Simulation summary

Q: What does PET-OMat-S (machine-learned potential) give for magnesium peroxide (MgO$_2$) (#141)?
A: The energy relative to the R-3m structure is 632.3 meV/atom.

Task: estimate the PET-OMat-S+D3(BJ) (machine-learned potential) result for AlB$_5$N$_6$ (#38).
Answer: volume 9.4 Å³/atom

Q: What does WC give for B11 CuTi (-0.5% (100) biaxial strain)?
A: The density of states at the Fermi level is 0.613 states/eV per atom and the mean Fermi velocity is 3.896 10⁵ m/s.

Q: What does r²SCAN give for PtPdFe$_2$ (#156)?
A: The density of states within about 0.2 eV of the Fermi level is 0.787 states/eV per atom, the mean Fermi velocity is 3.864 10⁵ m/s, the spin polarisation near the Fermi level is -61.13 % and the largest spin moment on one atom is 3.073 μB.